PBEsol ΔSCF on r²SCAN+rVV10 geometries run on W(110) (clean surface), surface W atom (bonded to H and 10 W, and to C of the adsorbate; 0.1 Å above the adsorbate-free surface's top heavy atom; one of 4 alike) beside intact adsorbed RuCp2, coverage 0.88 per nm² (remark: its lab check passed, but had no case like this; partly dissociated, with a bond stretched by over 18%) finished: W 4f7/2 core-level binding energy relative to EF (calibrated against one experimental peak) = 31.29 eV, ΔEB(W 4f7/2) relative to the substrate line = -0.10 eV